DFT-r2SCAN gives an In atom (neighbours O at 2.02, 2.05, 2.08, 2.32 and 2.33 Å; nearest metal Ga at 3.13 Å; 5.38 Å from the defect) at an O vacancy (charge +1; the missing O was bonded to 1 Ga and 2 Zn; nearest metals Zn at 1.8 Å, Zn at 2.6 Å, Ga at 3.5 Å, Zn at 3.6 Å and Zn at 3.6 Å) in amorphous InGaZnO4 (a-InGaZnO4) (remark: a learned potential made the glass; it may ionize in a larger cell; this form is never the stable one in HSE06) a s-channel spin population in the atom's projector augmented-wave sphere of 0.001 electrons, a l = 1 projected spin population in the atom's PAW augmentation sphere of 0.000 electrons and a d-orbital spin population in the atom's PAW sphere of 0.000 electrons.
LAK on r2SCAN geometries predicts that an In atom (neighbours O at 2.09, 2.14 and 2.15 Å; nearest metal Ga at 2.95 Å; 1.79 Å from the defect) with the most spin in its sphere at an O vacancy holding one H (charge 0; as H on metal; the missing O was bonded to 2 In and 1 Ga; nearest metals Ga at 1.6 Å, In at 1.8 Å, In at 3.2 Å, Ga at 3.2 Å and Zn at 3.5 Å) in amorphous In-Ga-Zn oxide (In:Ga:Zn = 2:1:2) (remark: a learned potential made the glass; this form is never the stable one in HSE06) has a s-channel spin population in the atom's projector augmented-wave sphere of 0.181 electrons, a l = 1 projected spin population in the atom's PAW augmentation sphere of 0.105 electrons and a d-orbital spin population in the atom's PAW sphere of -0.005 electrons.
DFT-r2SCAN gives an In atom (neighbours O at 2.12, 2.18, 2.19, 2.23, 2.25 and 2.30 Å; nearest metal Zn at 3.10 Å; 4.81 Å from the defect) at an O vacancy (charge +1; the missing O was bonded to 1 In and 3 Zn; nearest metals In at 2.1 Å, Zn at 2.2 Å, Zn at 2.5 Å, Zn at 2.7 Å and Zn at 3.3 Å) in amorphous In-Ga-Zn oxide (In:Ga:Zn = 3:1:1) (remark: a learned potential made the glass; it may ionize in a larger cell; this form is never the stable one in HSE06) a s-channel spin population in the atom's projector augmented-wave sphere of 0.006 electrons, a l = 1 projected spin population in the atom's PAW augmentation sphere of 0.001 electrons and a d-orbital spin population in the atom's PAW sphere of 0.000 electrons.
LAK on r2SCAN geometries predicts that an O atom (neighbours Ga at 1.85 Å (which has 3 O), Ga at 1.91 Å (5 O), Zn at 1.95 Å (4 O); 2.86 Å from the defect) at an O vacancy (charge +1; the missing O was bonded to 3 Ga; nearest metals Ga at 1.7 Å, Ga at 1.8 Å, Ga at 2.3 Å, Ga at 3.4 Å and Ga at 3.4 Å) in amorphous gallium zinc oxide with an atomic Ga:Zn ratio of 5:1 (remark: a learned potential made the glass; this form is never the stable one in HSE06) has a s-channel spin population in the atom's projector augmented-wave sphere of 0.007 electrons and a l = 1 projected spin population in the atom's PAW augmentation sphere of 0.072 electrons.
DFT-r2SCAN gives a Ga atom (neighbours O at 1.84, 1.89, 1.91 and 1.93 Å; nearest metal Ga at 3.13 Å; 4.45 Å from the defect) at an O vacancy (charge +1; the missing O was bonded to 2 In and 2 Ga; nearest metals Ga at 2.1 Å, In at 2.2 Å, In at 2.2 Å, Ga at 2.6 Å and Ga at 3.1 Å) in amorphous In-Ga oxide (In:Ga = 1:5) (remark: a learned potential made the glass; this form is never the stable one in HSE06) a s-channel spin population in the atom's projector augmented-wave sphere of 0.007 electrons, a l = 1 projected spin population in the atom's PAW augmentation sphere of 0.005 electrons and a d-orbital spin population in the atom's PAW sphere of 0.001 electrons.
LAK on r2SCAN geometries predicts that an In atom (neighbours O at 2.13, 2.17, 2.20, 2.20, 2.26 and 2.27 Å; nearest metal Zn at 3.18 Å; 4.9 Å from the defect) at an O vacancy holding one H (charge 0; as H on metal; the missing O was bonded to 3 In; nearest metals In at 2.0 Å, In at 2.2 Å, In at 2.4 Å, Zn at 3.4 Å and Zn at 3.5 Å) in a-In–Ga–Zn–O with cation ratio In:Ga:Zn = 3:1:2 (remark: a learned potential made the glass; it may ionize in a larger cell; this form is never the stable one in HSE06) has a s-channel spin population in the atom's projector augmented-wave sphere of 0.002 electrons, a l = 1 projected spin population in the atom's PAW augmentation sphere of 0.000 electrons and a d-orbital spin population in the atom's PAW sphere of 0.000 electrons.
HSE06 on r2SCAN geometries predicts that an In atom (neighbours O at 2.08, 2.11 and 2.14 Å; nearest metal In at 3.39 Å; 2.0 Å from the defect) with the most spin in its sphere at an O vacancy (charge +1; the missing O was bonded to 3 In; nearest metals In at 2.0 Å, In at 2.1 Å, In at 2.9 Å, In at 3.2 Å and In at 3.7 Å) in amorphous indium zinc oxide with an atomic In:Zn ratio of 2:1 (remark: a learned potential made the glass; it may ionize in a larger cell; this form is never the stable one in HSE06) has a s-channel spin population in the atom's projector augmented-wave sphere of 0.147 electrons, a l = 1 projected spin population in the atom's PAW augmentation sphere of 0.062 electrons and a d-orbital spin population in the atom's PAW sphere of 0.001 electrons.
DFT-r2SCAN predicts that an In atom (neighbours O at 2.12, 2.13, 2.18, 2.24, 2.25 and 2.33 Å; nearest metal Zn at 2.94 Å; 4.27 Å from the defect) at an O vacancy (charge +1; the missing O was bonded to 1 Ga and 3 Zn; nearest metals Ga at 1.7 Å, Zn at 2.1 Å, Zn at 2.4 Å, Zn at 2.7 Å and Zn at 3.3 Å) in amorphous In-Ga-Zn oxide (In:Ga:Zn = 1:3:6) (remark: a learned potential made the glass; this form is never the stable one in HSE06) has a s-channel spin population in the atom's projector augmented-wave sphere of 0.004 electrons, a l = 1 projected spin population in the atom's PAW augmentation sphere of 0.002 electrons and a d-orbital spin population in the atom's PAW sphere of 0.001 electrons.
HSE06 on r2SCAN geometries gives an In atom (neighbours O at 2.15, 2.15, 2.20, 2.21, 2.28 and 2.32 Å; nearest metal Zn at 3.11 Å; 3.64 Å from the defect) at interstitial H (charge 0; as H on metal; nearest metals Zn at 1.7 Å, In at 2.1 Å, Zn at 2.4 Å, Zn at 2.9 Å and In at 3.0 Å) in amorphous indium zinc oxide with an atomic In:Zn ratio of 1:1 (remark: a learned potential made the glass; the structure isn't a minimum in HSE06; this form is never the stable one in HSE06) a s-channel spin population in the atom's projector augmented-wave sphere of -0.001 electrons, a l = 1 projected spin population in the atom's PAW augmentation sphere of -0.001 electrons and a d-orbital spin population in the atom's PAW sphere of 0.000 electrons.
LAK on r2SCAN geometries gives an O atom (neighbours Ga at 1.83 Å (which has 5 O), Zn at 1.94 Å (4 O), Zn at 2.04 Å (5 O); 2.35 Å from the defect) at an O vacancy holding two H (charge +1; as two H on metals; the missing O was bonded to 3 Ga and 1 Zn; nearest metals Ga at 1.8 Å, Ga at 2.0 Å, Ga at 2.4 Å, Zn at 2.5 Å and Ga at 3.5 Å) in amorphous In-Ga-Zn oxide (In:Ga:Zn = 1:4:1) (remark: a learned potential made the glass; the structure isn't a minimum in HSE06; this form is never the stable one in HSE06) a s-channel spin population in the atom's projector augmented-wave sphere of 0.004 electrons and a l = 1 projected spin population in the atom's PAW augmentation sphere of 0.069 electrons.
DFT-r2SCAN gives a Zn atom (neighbours O at 1.89, 1.94 and 1.96 Å; nearest metal In at 2.97 Å; 1.82 Å from the defect) at an O vacancy (charge +1; the missing O was bonded to 2 In and 2 Zn; nearest metals In at 1.8 Å, Zn at 1.8 Å, Zn at 2.4 Å, In at 2.4 Å and Zn at 3.7 Å) in amorphous In-Ga-Zn oxide (In:Ga:Zn = 2:1:3) (remark: a learned potential made the glass; it may ionize in a larger cell; this form is never the stable one in HSE06) a s-channel spin population in the atom's projector augmented-wave sphere of 0.016 electrons, a l = 1 projected spin population in the atom's PAW augmentation sphere of 0.031 electrons and a d-orbital spin population in the atom's PAW sphere of 0.017 electrons.
HSE06 on r2SCAN geometries gives an H atom (neighbours In at 1.80 Å (which has 4 O), In at 2.35 Å (4 O); nearest O at 2.66 and 2.70 Å) at an O vacancy holding one H (charge 0; as H on metal; the missing O was bonded to 3 In and 1 Ga; nearest metals In at 2.1 Å, In at 2.4 Å, Ga at 2.6 Å, In at 3.0 Å and In at 3.0 Å) in a-In–Ga–Zn–O with cation ratio In:Ga:Zn = 4:1:1 (remark: a learned potential made the glass; this form is never the stable one in HSE06) a s-channel spin population in the atom's projector augmented-wave sphere of 0.012 electrons.
DFT-r2SCAN gives an O atom (neighbours Zn at 1.94 Å (which has 3 O), Ga at 1.95 Å (5 O), Zn at 2.01 Å (4 O), Zn at 2.14 Å (3 O); 1.97 Å from the defect) at an O vacancy holding one H (charge 0; as H on metal; the missing O was bonded to 1 Ga and 3 Zn; nearest metals Zn at 1.7 Å, Zn at 2.0 Å, Ga at 2.2 Å, Zn at 2.3 Å and Ga at 3.3 Å) in amorphous gallium zinc oxide with an atomic Ga:Zn ratio of 1:1 (remark: a learned potential made the glass; this form is never the stable one in HSE06) a s-channel spin population in the atom's projector augmented-wave sphere of 0.009 electrons and a l = 1 projected spin population in the atom's PAW augmentation sphere of 0.074 electrons.
DFT-r2SCAN predicts that an In atom (neighbours O at 2.18, 2.19, 2.20, 2.21, 2.24 and 2.27 Å; nearest metal Ga at 2.98 Å; 5.17 Å from the defect) at an O vacancy (charge +1; the missing O was bonded to 1 In and 2 Ga; nearest metals Ga at 1.8 Å, Ga at 2.3 Å, In at 3.3 Å, In at 3.3 Å and Ga at 3.5 Å) in a-In–Ga–Zn–O with cation ratio In:Ga:Zn = 1:2:1 (remark: a learned potential made the glass; this form is never the stable one in HSE06) has a s-channel spin population in the atom's projector augmented-wave sphere of 0.002 electrons, a l = 1 projected spin population in the atom's PAW augmentation sphere of 0.001 electrons and a d-orbital spin population in the atom's PAW sphere of 0.000 electrons.
HSE06 on r2SCAN geometries predicts that a Zn atom (neighbours O at 1.93, 1.99, 2.06, 2.11 and 2.14 Å; nearest metal Ga at 2.81 Å; 4.71 Å from the defect) at an O vacancy (charge +1; the missing O was bonded to 2 Ga and 1 Zn; nearest metals Ga at 1.6 Å, Zn at 1.9 Å, Ga at 2.5 Å, Ga at 3.0 Å and In at 3.5 Å) in amorphous In-Ga-Zn oxide (In:Ga:Zn = 1:3:2) (remark: a learned potential made the glass; it may ionize in a larger cell; this form is never the stable one in HSE06) has a s-channel spin population in the atom's projector augmented-wave sphere of 0.005 electrons, a l = 1 projected spin population in the atom's PAW augmentation sphere of 0.002 electrons and a d-orbital spin population in the atom's PAW sphere of 0.001 electrons.
LAK on r2SCAN geometries predicts that a Ga atom (neighbours O at 1.79, 1.84, 1.87 and 1.87 Å; nearest metal Ga at 2.75 Å; 2.57 Å from the defect) at interstitial H (charge 0; as unbonded H; nearest metals Ga at 2.6 Å, Ga at 2.9 Å, Ga at 2.9 Å, Ga at 2.9 Å and Ga at 3.0 Å) in amorphous Ga2O3 (a-Ga2O3) (remark: a learned potential made the glass; the structure isn't a minimum in HSE06; this form is never the stable one in HSE06) has a s-channel spin population in the atom's projector augmented-wave sphere of -0.002 electrons, a l = 1 projected spin population in the atom's PAW augmentation sphere of -0.003 electrons and a d-orbital spin population in the atom's PAW sphere of 0.002 electrons.